Q: What does HSE06 ΔSCF on r²SCAN+rVV10 geometries give for a surface Zn atom (bonded to 3 O, and to P of the adsorbate; 1.4 Å below the adsorbate-free surface's top heavy atom) beside intact adsorbed PH3 on hydroxylated wurtzite ZnO(0001), with 5.6 bridging OH per nm² (coverage 0.92 per nm²) (remark: its lab check passed, but had no case like this; the slab has an unscreened polarization field; the slab's own field lowers the top's lines by roughly 0.2 eV against the substrate's; a bond of the surface opens)?
A: The Zn 2p3/2 binding energy shift relative to the substrate peak is 0.50 eV.